Simulation summary

mBEEF predicts that Ti₂Fe₂RhPdAl₂ (No. 115) (remark: doubtful: it includes the strain energy of another functional's geometry) has a ΔH_f of -0.79 eV atom⁻¹. MS0 predicts that ScRhH₆ (No. 166) has a ΔH_f of -0.31 eV atom⁻¹. rev-vdW-DF2 predicts that IrAgCu₂Al₄ (No. 156) (remark: doubtful: it includes the strain energy of another functional's geometry) has a ΔH_f of -0.36 eV atom⁻¹. r2SCAN gives Ba₄Ge (No. 87) a ΔH_f of -0.31 eV atom⁻¹. PET-OMat-S (machine-learned potential) gives NaAlSTe (No. 24) a ΔH_f of -0.94 eV atom⁻¹. HSE06 gives MnRu₄Ge₃ (No. 139) a ΔH_f of -0.41 eV atom⁻¹. r2SCAN gives Hf5Ga2B3 (R-3m) a ΔH_f of -0.50 eV atom⁻¹. revTPSS predicts that VCu₃ (No. 194) (remark: doubtful: it includes the strain energy of another functional's geometry) has a ΔH_f of 0.19 eV atom⁻¹.